We ran DFT (r2SCAN) on a silicon substitutional on aluminum (next to 8 Al, 2 Nb, 1 Ta and 1 W) in orthorhombic Al$_{9}$WNbTa in Fmm2 (1-in-27 replacement) and found that its substitutional energy is 0.75 eV.
When a zinc substitutional on indium (site 1 of 2) in triclinic Al$_{4}$In$_{2}$N$_{3}$P$_{3}$ in P1 (1-in-4 replacement) is calculated with DFT (LDA) (remark: doubtful: it includes the strain energy of another functional's geometry), the substitutional energy is -1.31 eV.
We ran r2SCAN+D4 on an arsenic substitutional on sulfur in monoclinic AuAgS in P2$_{1}$/m (1-in-12 replacement) and found that its substitutional energy is 1.20 eV.
We ran DFT (LDA) on a bismuth substitutional on silicon in wurtzite-stannite MnCu$_{2}$SiSe$_{4}$ (1-in-4 replacement) (remark: doubtful: it includes the strain energy of another functional's geometry) and found that its substitutional energy is 1.23 eV.
When an indium substitutional on germanium in tetragonal Y$_{2}$GeMoO$_{8}$ in I$\bar{4}$ (1-in-4 replacement) is calculated with DFT (LDA) (remark: doubtful: it includes the strain energy of another functional's geometry), the substitutional energy is 3.23 eV.
When Pb substituting for In (next to 2 As and 2 P) in InGa3P2As2 in Pmm2 (1 in 4) is calculated with DFT (r2SCAN), the substitutional energy is 1.76 eV.
We ran DFT-PBEsol on a cadmium substitutional on zinc in tetragonal Zn$_{2}$AuMg$_{3}$ in P4/mmm (1-in-8 replacement) and found that its substitutional energy is -0.04 eV.
We ran hybrid DFT (HSE06) on Sb substituting for W (next to 1 C and 5 N) in NbW3CN3 in Cm (1 in 9) (remark: doubtful: it includes the strain energy of another functional's geometry) and found that its substitutional energy is 4.14 eV.
When Se substituting for S (site 8 of 8) in HfZr2TiS8 in P1 (1 in 16) is calculated with optB88-vdW (remark: doubtful: it includes the strain energy of another functional's geometry), the substitutional energy is 0.66 eV.
We ran DFT (r2SCAN) on Na substituting for Mg in MgMoN2 in P63/mmc (1 in 8) and found that its substitutional energy is 2.05 eV.
We ran vdW-DF3-opt1 on a silver substitutional on tantalum in AlTa$_{2}$C MAX phase in P6$_{3}$/mmc (1-in-16 replacement) (remark: doubtful: it includes the strain energy of another functional's geometry) and found that its substitutional energy is 3.23 eV.
When a lead substitutional on aluminum (site 1 of 2) in orthorhombic Al$_{2}$InScN$_{4}$ in Pmm2 (1-in-8 replacement) is calculated with DFT-PBEsol, the substitutional energy is 6.60 eV.